Calculated properties

At the r2SCAN level, the Σ9(114)[1-10] symmetric tilt GB in fcc Cu (remark: a lower structure may exist) shows a shortest Cu-Cu distance of 2.41 Å.